Computed values

| formula | space group | theory | permittivity at 633 nm (ε1) | permittivity at 633 nm (ε2) |
|---|---|---|---|---|
| PuNi5 | P6/mmm | r²SCAN | -5.2 | 28 |
| La5Au3Al17 | I4mm | r²SCAN | -3.4 | 26 |
| YCo2Zn5 | Immm | r²SCAN | -15 | 25 |
| YNi2Sb | P6_3/mmc | r²SCAN | 2.2 | 11 |